A (112̄16)-oriented surface of strontium oxide (SrO) (space group P6₃/mmc, no. 194) was studied in r2SCAN (remark: on (1 1 −2 16), C next to Sr, H to O and Sr), where its r²SCAN barrier height Eb for dissociative chemisorption of gaseous CH₄ equals 0.34 eV, its kinetic barrier to dissociation of surface-bound CH₄ with the r2SCAN meta-GGA equals 0.54 eV and its transition-state energy ETS for dissociative adsorption of CH₄ (r²SCAN) equals 0.34 eV.

uranium hafnium carbide (UHf₃C₄) (space group C2/m, no. 12) was studied in r2SCAN (remark: the magnetic order is undecided), where its maximum local magnetic moment equals 0.78 μ_B, its magnetic polarization J equals 0.00 T, its absolute DOS spin polarization at EF equals 0.00 % and its energy advantage of parallel spin alignment over the best alternative arrangement equals -3 meV per magnetic atom.